Calculated properties

According to PET-OMat-S (machine-learned potential), AlMoNbTi (110) (P4mm) (t_film = 6.9 Å) has a surface energy of 2.1 J/m2.
According to PBEsol+D3(BJ), Ga5Au2 (001) (C2/c) (t_film = 9.8 Å) (remark: doubtful: it includes the strain energy of another functional's geometry) has a surface energy of 1.2 J/m2.
At the LDA level, RuCaP (100) (P4/nmm) (t_film = 12.1 Å) (remark: doubtful: it includes the strain energy of another functional's geometry) shows a surface energy of 1.5 J/m2.
At the PBEsol level, ordered In0.5Ga0.5As0.5Sb0.5 (110) (P4mm) (t_film = 13.4 Å) shows a surface energy of 0.3 J/m2.
According to PBEsol, MnNaRb2F6 (100) (I4/mmm) (t_film = 5.9 Å) has a surface energy of 0.4 J/m2.
At the HISS level, ordered ScP0.5As0.5 (11-20) (R-3m) (t_film = 7.5 Å) (remark: doubtful: it includes the strain energy of another functional's geometry) shows a surface energy of 1.6 J/m2.
At the r2SCAN level, NbScSi (100) (I4/mmm) (t_film = 7.7 Å) shows a surface energy of 2.0 J/m2.
According to PET-OMat-S (machine-learned potential), Ag2GeTe3 (010) (Cmc21) (t_film = 3.8 Å) has a surface energy of 0.2 J/m2.
According to HSE06, CrMoNbTa (110) (F-43m) (t_film = 8.9 Å) (remark: doubtful: it includes the strain energy of another functional's geometry) has a surface energy of 2.9 J/m2.
According to r2SCAN, Sn5Mg (10-10) (P-62m) (t_film = 9.8 Å) has a surface energy of 0.2 J/m2.
According to HSE06, Pt4Si (100) (P4/nmm) (t_film = 3.9 Å) (remark: doubtful: it includes the strain energy of another functional's geometry) has a surface energy of 1.8 J/m2.
At the r2SCAN+rVV10 level, the (101) surface of Ti2RuNi2Al5 (P4/mmm) (11.4 Å film) (remark: doubtful: it includes the strain energy of another functional's geometry) shows a surface energy of 2.6 J/m2.
At the HSE06 level, ThNF (10-10) (R-3m) (t_film = 5.7 Å) shows a surface energy of 1.4 J/m2.
At the PET-MAD-S 1.6 (machine-learned potential) level, ordered Hf0.5Zr1.5Pd (110) (P4mm) (t_film = 7.0 Å) shows a surface energy of 1.9 J/m2.
At the PET-OMat-S (machine-learned potential) level, SnLaSe (100) (P4/nmm) (t_film = 12.5 Å) shows a surface energy of 0.8 J/m2.
At the PBEsol level, CuMo (110) (P4/mmm) (t_film = 9.0 Å) shows a surface energy of 2.7 J/m2.
At the SCAN level, Ca2RaAs2 (11-20) (P-3m1) (t_film = 9.7 Å) (remark: doubtful: it includes the strain energy of another functional's geometry) shows a surface energy of 0.7 J/m2.
At the PBEsol level, SnPbSr2O6 (010) (P21/c) (t_film = 5.9 Å) shows a surface energy of 0.9 J/m2.
At the HSE06 level, the (11-20) surface of PdAu3Sn6 (P3m1) (4.5 Å film) (remark: doubtful: it includes the strain energy of another functional's geometry) shows a surface energy of 0.6 J/m2.
At the r2SCAN+rVV10 level, Ru2Si (001) (C2/m) (t_film = 21.7 Å) (remark: doubtful: it includes the strain energy of another functional's geometry) shows a surface energy of 3.0 J/m2.
According to TM, RhSc6As2 (10-10) (P-62m) (t_film = 6.3 Å) (remark: doubtful: it includes the strain energy of another functional's geometry) has a surface energy of 1.2 J/m2.
According to HISS, GaAgScLa (110) (F-43m) (t_film = 12.6 Å) (remark: doubtful: it includes the strain energy of another functional's geometry) has a surface energy of 1.0 J/m2.
According to optPBE-vdW, the (0001) surface of Mg4Zn3 (P63/m) (9.2 Å film) (remark: doubtful: it includes the strain energy of another functional's geometry) has a surface energy of 0.6 J/m2.
At the MS-PBEl level, LaN2 (110) (Fm-3m) (t_film = 4.1 Å) (remark: doubtful: it includes the strain energy of another functional's geometry) shows a surface energy of -2.0 J/m2.
According to r2SCAN, ZnIr2V (110) (P4/mmm) (t_film = 5.9 Å) has a surface energy of 2.7 J/m2.
According to HSE06, Ir2TbSi2 (100) (I4/mmm) (t_film = 8.1 Å) (remark: doubtful: it includes the strain energy of another functional's geometry) has a surface energy of 2.3 J/m2.
According to PBEsol+U, ordered Hg0.2Zn0.8Te (100) (Imm2) (t_film = 8.7 Å) (remark: doubtful: it includes the strain energy of another functional's geometry) has a surface energy of 0.3 J/m2.
According to vdW-DF-cx, Ir5Ta (010) (Cmmm) (t_film = 17.4 Å) (remark: doubtful: it includes the strain energy of another functional's geometry) has a surface energy of 3.2 J/m2.
According to PBEsol, ordered InAs0.5Sb0.5 (010) (C2/m) (t_film = 10.1 Å) has a surface energy of 0.5 J/m2.
At the WC level, ordered CdS0.2Te0.8 (100) (Imm2) (t_film = 9.0 Å) (remark: doubtful: it includes the strain energy of another functional's geometry) shows a surface energy of 0.3 J/m2.
At the PBEsol level, Cr2Ti2C3 (10-11) (R-3m) (t_film = 5.1 Å) shows a surface energy of 3.2 J/m2.
According to r2SCAN+rVV10, Ga2CuAuLa (110) (P4/nmm) (t_film = 6.5 Å) has a surface energy of 1.4 J/m2.